First-principles data

According to rev-vdW-DF2, O diffusion along the metastable form of the coincidence interface of Mo(110) with two sheets of graphene (matched at 16:22 surface cells, rotated by 6.2°, graphene strained by -0.1% and -2.6%) (remark: the same calculation in r2SCAN missed its lab check; an idealized interface; some host atoms leave their sites in the lowest form; the clean interface may be only metastable) has a segregation energy from the Mo lattice interior, most stable bulk site as reference (negative = stable segregation) of -3.00 eV. According to optB88-vdW//rev-vdW-DF2, Ru(EtCp)2 adsorbed on Ru(10-15) precovered with 5.9 CO per nm² (1.69 nm² cell) (remark: the same calculation in rev-vdW-DF2 missed its lab check on clean surfaces; an adsorbate's ring lies on the surface, and has nearly left its metal) has a ΔE_ads (negative for stable adsorption) of -2.97 eV and an adsorption energy difference from the bare surface (positive if weaker) of -0.12 eV. According to PBEsol on HSE06 geometries, the (O_N–Si_N) defect complex in beta-trisilicon tetranitride (charge -1, spin 1/2, on the N site with 3 Si at a mean 1.74 Å and the N site with 3 Si at a mean 1.74 Å, about C1 symmetry, nucleus: N with 3 Si at 1.65 to 1.75 Å, 1.75 Å from the atom with the most spin) has an a_iso(¹⁴N) of 7.57 MHz, a dipolar hyperfine coupling T of ¹⁴N (A∥ = A_iso + 2T) of 1.75 MHz, a ¹⁴N quadrupole coupling constant e²qQ/h of -1.78 MHz and a net unpaired spin inside the atomic Voronoi polyhedron of 0.039 electrons. According to r2SCAN meta-GGA, interstitial H in amorphous In-Ge oxide (In:Ge = 5:1) (charge -1, as a hydroxyl whose O is bonded to In at 2.17 Å, In at 2.19 Å, In at 2.25 Å, with the next O 1.38 Å from H) (remark: a learned potential made the glass; this method's wavenumbers just missed their lab check) has a harmonic O-H stretching frequency of 2163 1/cm, an interatomic distance of the O–H bond of 1.050 Å and a Bader charge of H of 0.65 e. At the r2SCAN on rescaled RPBE geometries level, the I–vacancy complex in nickel in No. 225 (ferromagnetic, I next to 12 Ni, including the vacancy's formation, I taken from HI with release of H2) (remark: not checked against measurements; this functional tends to overestimate metals' moments) shows an E_sol (no ZPE) of 3.09 eV and a dissolution energy with RPBE zero-point correction of 3.10 eV. At the RPBE ΔSCF on r2SCAN+rVV10 geometries level, an F atom (bonded to Ti of the surface; one of 2 alike) of the adsorbed product of the step WF5* → WF4* + F* (earlier: WF6 dissociates at its bond to F) on bare TiN(100) (coverage 0.86 per nm²) (remark: not checked against measurements; the product may have lower forms) shows a ΔBE(F 1s) vs. F bonded to W in WF6(g) (adsorbate-free surface work function Φ added) of -6.61 eV. At the harmonic transition-state theory on optB88-vdW//rev-vdW-DF2 level, BH2OC(CH3)(CHC(CH3)(O))* → BHOC(CH3)(CHC(CH3)(O))* + H* on Rh(211) (remark: the same calculation in rev-vdW-DF2 missed its lab check on barriers; a lower, chelated state may have been missed) shows a log10 of the forward rate constant in s⁻¹ at 200 °C of 10.8, a log10 of the forward rate constant in s⁻¹ at 300 °C of 11.3 and a log10 of the forward rate constant in s⁻¹ at 400 °C of 11.6. According to LC-ωPBE-D3(BJ)/SMD//B3LYP-D4, Ga–N bond cleavage in GaF2(H2O)-NHGa(OH)2(H2O) (a cluster model of GaN) by HF2⁻ in aqueous solution (3 further explicit waters, etchant at 1 mol/L, a path on which the metal first binds the new group) (remark: this method missed its lab check; the change with temperature is unreliable; rough, as its top isn't a saddle; the metal has fewer neighbors than in many solids, so may react far more easily than its film; the metal may hold too few waters; ωB97M-V's barriers on metals are below measured ones; forms with a further bridge, which can be much lower, were left out) has a log10 of the pseudo-first-order Eyring rate constant per bond in s⁻¹ at 80 °C and 1 mol/L etchant of 4.0. According to r2SCAN molecular dynamics, the recoil ejection of NH2 from the surface of GaN(10-10) with one NH2 on each top Ga and one H on each top N (kick along the outward normal to the group NH2 as a whole, which has 1 N-Ga bond to the surface and whose N lies 0.73 Å below the highest atom, 0.99 nm² cell at 0 K, one trajectory after a recoil of 4.192 eV) has a ΔE_pot(t = 7.94 fs) of 1.11 eV, a ΔE_pot(t = 16.9 fs) of 2.25 eV, a ΔE_pot(t = 30.4 fs) of 3.11 eV, a ΔE_pot(t = 48.4 fs) of 3.55 eV, a ΔE_pot(t = 70.9 fs) of 3.73 eV and a ΔE_pot(t = 97.9 fs) of 3.83 eV. According to DD-PBE0 on HSE06 geometries, the (Al_Si–Zr_Si) defect complex in α-quartz silicon dioxide (charge 0, spin 1/2, about C1 symmetry, nucleus: Zr with 4 O at 1.90 to 2.03 Å, part of the defect, 2.03 Å from the atom with the most spin) (remark: HSE06, which gave the structure, may spread the hole too far; the isotropic part lacks core polarization) has an anisotropic component (A∥ − A_iso)/2 of the ⁹¹Zr hyperfine tensor of -5.78 MHz. According to DD-PBE0 on HSE06 geometries, the (N_O–Sc_Hf) defect complex in monoclinic hafnium dioxide in No. 14 (charge -1, spin 1/2, on the O site with 4 Hf at a mean 2.20 Å, about C1 symmetry, nucleus: Sc with 6 O at 2.02 to 2.24 Å and 1 N at 2.53 Å, part of the defect, 2.53 Å from the atom with the most spin) (remark: transition-metal guests' couplings missed their lab check; this charge is never the stable one) has an isotropic component of the ⁴⁵Sc hyperfine interaction of 1.77 MHz and a ⁴⁵Sc dipolar hyperfine coupling constant T (A∥ = a_iso + 2T) of 6.39 MHz. At the LAK on r2SCAN geometries level, a Ga atom (with a share of the trapped electrons; neighbours O at 1.90, 1.98 and 1.98 Å; nearest metal Zn at 2.42 Å; 1.75 Å from the defect) at an O vacancy with one H 2.2 Å away (charge -1; as H on metal; the missing O was bonded to 1 In, 1 Ga and 2 Zn; the metals nearest to the vacant site are Ga at 1.7 Å, Zn at 1.8 Å, Zn at 2.3 Å, In at 2.4 Å and Zn at 2.9 Å) in InGaZnO4 quenched into the amorphous state at 3 K ps⁻¹ (remark: such values missed their lab check; a learned potential made the glass; metals trap two of the electrons, and in HSE06 such forms are almost never as stable as charge +1) shows a ⁷¹Ga QCC (C_Q) of -34.1 MHz and an EFG tensor asymmetry of 0.85. According to binary-encounter-Bethe (BEB) theory on G0W0 levels//ωB97X-D3(BJ), gaseous HfF(NH2) (name: amidofluorohafnium) (remark: not checked against measurements; the spin-orbit correction may lower a closed shell slightly too much) has an electron-impact total ionization cross section (TICS) at 50 eV of 9.13 Å², an electron-impact total ionization cross section (TICS) at 70 eV of 9.43 Å², an electron-impact total ionization cross section (TICS) at 100 eV of 9.11 Å², an electron-impact total ionization cross section (TICS) at 200 eV of 7.28 Å², an electron-impact total ionization cross section (TICS) at 500 eV of 4.36 Å² and an electron-impact total ionization cross section (TICS) at 1000 eV of 2.67 Å². According to HSE06 on r2SCAN geometries, an In atom (bonded to 6 O at 2.06 to 2.29 Å) (the higher in coupling of 2 such) in amorphous multicomponent oxide with In, Ga and Zn cations in a mole ratio of 10:1:1 (defect-free, quenched sample 5) (remark: such values missed their lab check, which had only other elements; a learned potential made the glass) has an indium-115 quadrupolar coupling C_Q of 190 MHz. According to HSE06 hybrid DFT, the O_i defect in beta-gallia in No. 12 (net spin 1 μB at charge +1 and 0 μB at charge 0) (remark: such values missed their lab check) has an emission FWHM at 0 K for electron capture in charge state +1 of 0.60 eV. According to r2SCAN meta-GGA, a-La2O3/a-HfO2 interface with a nearby oxygen vacancy (1.3 Å into the amorphous HfO2 from interface 1, at a site bonded to 3 Hf + 1 La) (remark: one site in one model; a metastable level in HSE06; the glass itself may hold the carrier; the same calculation in HSE06 missed its lab check) has an E(0/-1) − EV, with EV of amorphous La2O3 of 3.47 eV. At the r2SCAN ΔSCF on r2SCAN+rVV10 geometries level, a surface C atom (bonded to 3 C, and to O of the adsorbate; 0.1 Å above the adsorbate-free surface's top heavy atom) beside reacted MeOH (split into CH3O (on C) and H (on C)) on hydrogen-free diamond(100) (2×1) symmetric-dimer surface (coverage 0.99 per nm²) (remark: other products may be lower) shows a binding energy Eb of the carbon 1s level with respect to the vacuum level of the surface without adsorbates (calibrated to one measured line) of 291.98 eV, a C 1s core-level shift with respect to the substrate line of 1.02 eV, a C 1s initial-state shift vs. the substrate line of 0.88 eV and a ΔBE_final(C 1s) vs. substrate peak of 0.14 eV. At the RPBE on r2SCAN geometries level, the Bi_W defect in tungsten monocarbide in No. 187 (rich limits set by the pure elements or spontaneous vacancies, ignoring other compounds) (remark: not checked against measurements) shows a defect formation energy of dissolved Bi, W-rich chemical potentials, bulk Bi reference of 8.15 eV and a defect formation energy of dissolved Bi, C-rich chemical potentials, bulk Bi reference of 7.75 eV. According to CCSD(T)//ωB97X-D3(BJ), TiCl4(AsH3) → TiCl3(AsH3) + Cl (gas phase) (remark: not checked against measurements; some of this molecule's thresholds have a large triples correction) has a bond dissociation energy D_0 of 3.44 eV. At the r2SCAN meta-GGA level, the (C_N–P_Si) defect complex in sinoite (disilicon dinitride oxide) (charge +1, C1 symmetry) shows a P–O bond length at the defect of 1.561 Å, a C–P bond length at the defect of 1.730 Å and a net integrated spin magnetization of 1 μB. At the r2SCAN molecular dynamics level, one impact of a neutral 25 eV Ar atom on Si(100)-(2×1), with one OH and one H on each dimer, and every OH on the same side of the row, after 3.4 exchanges per nm² of OH for Cl (incident along the normal, on a line that passes 1.39 Å from Cl 1.9 Å above the top and 1.74 Å from Si 0.1 Å below the top, slab at 0 K, depths below the host's highest atom, negative above it) (remark: one trajectory, not a mean) shows a substrate kinetic energy Ek at 40.7 fs of 7.06 eV, a substrate kinetic energy Ek at 89.3 fs of 4.63 eV, a substrate kinetic energy Ek at 242.2 fs of 5.96 eV, a substrate kinetic energy Ek at 384.9 fs of 6.70 eV and a substrate kinetic energy Ek at 521.5 fs of 5.59 eV. According to r2SCAN meta-GGA, scandium trialuminide in No. 221 (L12 structure, under a constant hydrostatic pressure of 8 GPa, in tension along [100], other stresses relaxed, stress and strain counted from the hydrostatic state) (remark: past the first instability in r2SCAN) has a bond length d of the most stretched Al–Al pair at a tensile strain of 32.5% of 3.255 Å, a bond length d of the most stretched Al–Al pair at a tensile strain of 35% of 3.291 Å, a bond length d of the most stretched Al–Al pair at a tensile strain of 37.5% of 3.329 Å, a bond length d of the most stretched Al–Al pair at a tensile strain of 40% of 3.369 Å, a bond length d of the most stretched Al–Al pair at a tensile strain of 42.5% of 3.408 Å and a bond length d of the most stretched Al–Al pair at a tensile strain of 45% of 3.448 Å. At the r2SCAN on HSE06 geometries level, N on O's site next to N on O's site in rutile SnO2 in P42/mnm (charge 0, spin 1, about C2h symmetry, nucleus: Sn with 6 O at 2.06 to 2.07 Å, 3.79 Å from the atom with the most spin, mean of 4 alike) (remark: the isotropic part lacks core polarization) shows an isotropic ¹¹⁹Sn hyperfine coupling constant A_iso of 8.80 MHz and an anisotropic part (A∥ − a)/2 of the ¹¹⁹Sn hyperfine interaction of -0.59 MHz. At the r2SCAN meta-GGA level, monoclinic P21/c ZrO2 with 6.25% cation-site Ho doping and 1.56% of O sites vacant for charge compensation (stress-free, one quasi-random Zr30Ho2O63 cell) shows a mean static relative permittivity at constant strain of 19.7, an ε_min^S (static, smallest principal value) of 16.7, a middle principal static relative permittivity at fixed strain of 20.3 and a maximum principal value of the clamped static dielectric tensor (constant strain) of 22.0. At the DD-PBE0 on HSE06 geometries level, the (Si_Al–V_O) defect complex in theta-aluminium oxide (charge 0, spin 1/2, on the Al site with 4 O at a mean 1.77 Å and the O site with 3 Al at a mean 1.79 Å, about C1 symmetry, nucleus: O with 4 Al at 1.79 to 2.01 Å, 2.01 Å from the atom with the most spin) shows an isotropic part of the ¹⁷O hyperfine tensor of -51.5 MHz, a uniaxial hyperfine constant b of the oxygen-17 nucleus (A∥ = a + 2b) of -5.40 MHz, a ¹⁷O CQ of -1.22 MHz and a net unpaired spin inside the atomic Voronoi polyhedron of 0.049 electrons. According to r2SCAN meta-GGA, Li_i at the C-terminated core of the 90° Shockley partial in carborundum in No. 216 (Burgers vector 1/6⟨112⟩, line along ⟨110⟩, glide plane (111), core structure: glide set, with the double-period reconstruction, one defect per 12.3 Å of line) (remark: this method missed its lab check in Si) has a binding energy to the dislocation (positive = attractive) at a Fermi level 0.52 eV above the VBM of 0.88 eV and a binding energy to the dislocation (positive = attractive) at a Fermi level 1.72 eV above the VBM of 0.88 eV. At the r2SCAN-D4/SMD//B3LYP-D4 level, the aqueous cleavage of the Sn-O bond of Sn(OH)3-OZn(OH)(H2O)2 (a cluster model of an oxide of In, Ga, Zn or Sn, such as IGZO or ITO) by HCl (3 further explicit waters, etchant at 1 mol/L, its parts already together, a path on which the metal first binds the new group) (remark: this method missed its lab check; includes the metal's uptake of water; the metal may hold too few waters; forms with a further bridge, which can be much lower, were left out) shows a Gibbs energy of activation Δ‡G for TS1 measured from the isolated reactants (formation of the Sn-Cl bond, 25 °C) of -117.8 kJ mol⁻¹ and a product-complex free energy at 25 °C, referenced to the free reactants of -130.6 kJ mol⁻¹. According to r2SCAN on r2SCAN+rVV10 geometries, the reaction As-Se + NH3 → As-NH2 + H-Se of one molecule with one As-Se bond in amorphous As2Se3 (at one 2.42 Å bond picked as typical, with the attacked As bonded to 3 Se, and the leaving Se to 2 As at an angle of 100° to the bond) (remark: barely checked against measurements; a learned potential made the glass; probably about 0.2 eV too low, to judge by coupled cluster on molecules) has a saddle-point energy (isolated molecule + pristine glass taken as zero) of 1.68 eV and an ETS − E(lowest state of the molecule beside the bond) of 1.16 eV. According to HSE06+D3(BJ), V_O near the interface of amorphous HfO2 deposited on monolayer WS2 (3.0 Å into the amorphous HfO2 from interface 2, at a site bonded to 4 Hf, Fermi level at the VBM of monolayer WS2, against O2 molecules) (remark: one site in one model; a nearby site is lower; a lower state of another sort isn't counted; a lower structure may be missing; not checked against measurements) has a formation energy, charge state +2 of 1.91 eV. At the harmonic transition-state theory on r2SCAN+rVV10//rev-vdW-DF2 level, AlH(CH3)2* → AlH(CH3)* + CH3* on Al-terminated RuAl(100) with 1.9 PF3 nm⁻² preadsorbed (1.07 nm² cell) (remark: the same calculation in rev-vdW-DF2 missed its lab check on clean surfaces' barriers; it may split as it lands) shows a log10 of the forward rate constant in s⁻¹ at 200 °C of 3.9, a log10 of the forward rate constant in s⁻¹ at 300 °C of 5.6 and a log10 of the forward rate constant in s⁻¹ at 400 °C of 6.8. At the TASK level, a C dangling bond (backed by three Si, a C adatom over a second-layer C) with added NH2 near the interface of SiO2 on the polar faces of 4H-SiC (0.4 Å into the amorphous SiO2 from interface 1, the Si face, (0001), of 4H-SiC against SiO2) (remark: one site in one model; a lower structure may be missing; the passivant also bonds to other atoms; the defect moves or rebonds away from this site; the same calculation in HSE06 missed its lab check) shows a (+2/+1) charge transition level above the VBM of 4H-SiC of 0.61 eV. At the r2SCAN+rVV10 level, HBr adsorption on AlN(10-10) bearing Al–NH2 and N–H terminations, one per top atom (coverage 1.08 per nm², intact) (remark: at best metastable, as a reacted form is lower in r2SCAN+rVV10) shows a nearest nonbonded approach of adsorbate Br to surface N of 3.16 Å and a largest Δd(Br-H) on adsorption of 0.009 Å.